{"compound": "CH2 adsorbed on Ru(0001) precovered with 2.9 PF3 per nm²", "system": "1.02 nm² cell", "method": "rev-vdW-DF2", "minimum adsorbate–surface C–Ru distance [Å]": 2.06, "minimum adsorbate–surface H–Ru distance [Å]": 1.82, "longest C–H bond in the adsorbed species [Å]": 1.21}
{"compound": "amorphous Ga-Zn oxide (Ga:Zn = 1:2)", "system": "O atom (neighbours Zn at 1.90 Å (which has 4 O), Zn at 1.92 Å (4 O), Zn at 1.93 Å (4 O)), defect-free, quenched sample 7, 1 eV broadening, energy scale calibrated to ZnO's measured peak", "method": "r2SCAN with a full core hole", "remark": "not checked against measurements; a learned potential made the glass", "σ_peak (O K-edge absorption, 1st of 4 peaks) [Mb]": 0.81, "absolute height of the 2nd of 4 peaks in the oxygen K-edge absorption spectrum [Mb]": 0.76, "O K-edge absorption cross section at the 3rd of 4 peaks [Mb]": 0.88, "maximum cross-section of the 4th of 4 peaks in the O K-edge absorption spectrum [Mb]": 0.64}